DFT results

We ran SCAN on rhombohedral Al4C3 (+1.5% (0001) biaxial strain) and found that its calculated E_g (direct) is 2.292 eV.
We ran r²SCAN on trigonal C3HfSi2 (space group No. 156) and found that its formation energy per atom is -0.20 eV per atom.
We ran rVV10 on CdSn5S6 (space group Pm) and found that its direction-averaged hole mass m_h (harmonic mean) is 0.429 m0.
We ran GGA-PBEsol on marcasite FeTe2 (space group No. 58) (remark: doubtful: the gap is so narrow that the bands may be crossed or inverted) and found that its calculated E_g (direct) is 0.628 eV.